Pca2₁ Hf$_{0.5}$Zr$_{0.5}$O$_{2}$ with 3.12% Ca on cation sites, compensated by vacancies on 1.56% of O sites, (001) epitaxial film, +2% biaxial strain, alloy modeled by one Zr$_{16}$Hf$_{15}$CaO$_{63}$ SQS by r2SCAN+rVV10 -> mean Born effective charge of Ca 2.53 e, mean Born effective charge of Hf 5.21 e, mean Born effective charge of Zr 5.29 e, mean Born effective charge of O -2.63 e